Computed values

Q: What does r2SCAN+D4 give for rhombohedral Li2Zr(CN2)3 [R-3c, no. 167] (window: 80 800)?
A: The ν of the strongest IR band within 80–800 cm⁻¹ is 353 cm⁻¹, the IR intensity of the strongest mode between 80 and 800 cm⁻¹ is 2885 km/mol per formula unit, the summed intensity of all IR-active modes within 80–800 cm⁻¹ per unit volume is 54.16 km/mol per Å³, the strongest IR line intensity at 80–800 cm⁻¹ normalized to the sum over the entire spectrum is 12 % and the frequency of the highest optical mode at q = 0 neglecting LO–TO splitting is 2283 cm⁻¹.